DFT results

formula  symmetry  system  theory  remark  result
Ru-Rh-Co-Al compound Ru₃Rh₂CoAl₆  C2/m, monoclinic  ruthenium-site platinum (site 1 of 2), 1 out of 6  SOGGA  -  electronic DOS in a window of about ±0.4 eV centered on the Fermi energy 0.304 states/eV per atom
Al₄Ba₂Si₃Ge  P4̄m2, tetragonal  neutral aluminum monovacancy (site 1 of 3), 30-atom host supercell, chemical potentials taken from the elemental phases  PET-MAD-S 1.6 (machine-learned potential)  -  E_f -0.17 eV
Ag-Pt-Al-Ga compound Ag₃PtAlGa  Pm, monoclinic  -  HSE06 hybrid DFT  doubtful: it includes the strain energy of another functional's geometry  alloy formation enthalpy from the Pmc21 parent compounds Ag₄AlGa and Pt₄AlGa -58.09 meV per atom
barium scandium sulfide (BaSc₂S₃)  P3̄m1, trigonal  (112̄0) slab, t_film = 3.8 Å  vdW-DF3-opt2  -  electron work function 2.65 eV